DFT results

Task: estimate the LDA (VWN) result for YbPd<sub>2</sub>Pt [P4/mmm, #123] (remark: doubtful: it includes the strain energy of another functional's geometry).
Answer: E<sub>mix</sub> (ref. YbPt<sub>3</sub> and YbPd<sub>3</sub>, both Pm-3m) -7.098 meV per atom